Calculated properties

OsY$_3$Zn$_2$ (P4/mmm) | PET-OMat-S (machine-learned potential) | E$_f$ -0.33 eV per atom
AlBO$_4$Zn (I$\bar{4}$), +1.6% biaxial strain parallel to (001), zero out-of-plane strain | HSE06+BSE | binding energy E$_b$ of the lowest-energy direct exciton 0.581 eV | lowest bright exciton energy 5.566 eV | index of refraction at 589 nm (excitons included) 1.785
AlSbTeZn (R3m), +2% [1$\bar{1}$00] uniaxial strain, lateral dimensions fixed | PET-OMat-S (machine-learned potential) | energy relative to the unstrained structure 3.090 meV atom⁻¹ | uniaxial stress (tension positive) 1.601 GPa
MoV$_2$Zn (P4/nmm) | PBEsol | volume per atom 13.9 Å³ per atom